Computed values

[r2SCAN-L] Cd2Hg2ZnTe5 (space group I-4m2), As substituting for Te (next to 4 Hg), 20% As: calculated occupied-unoccupied gap = 0.000 eV